First-principles data

DFT (r2SCAN) run on TaInF6 in Fm-3m finished: hole effective mass mh* harmonically averaged over directions = 1.206 m₀
hybrid DFT (HSE06) run on ScSbSe3 in P2_1/m finished: hole effective mass mh* harmonically averaged over directions = 0.381 m₀